{"formula": "O vacancy with 2 added F atoms near the amorphous SiO2/amorphous InGaZnO4 interface", "case": "z = 0.7 Å into amorphous InGaZnO4, with z = 0 at interface 2", "xc": "r2SCAN", "remark": "one site in one model; a lower structure may be missing; includes a wider rearrangement of the stack; not checked against measurements", "Eb (positive = bound) vs. 2 isolated interstitial F atoms 3.8 Å into a-SiO2, EF at the VBM of a-InGaZnO4 [eV]": 3.54}